Q: What does r²SCAN give for Ga2In2Sr (space group I4/mmm, no. 139)?
A: The nearest neighbours (In–Ga) is 2.77 Å and the nearest neighbours (Sr–In) is 3.62 Å.

Q: What does r²SCAN give for PtRuZnZr (space group F-43m, no. 216)?
A: The formation energy is -0.70 eV per atom.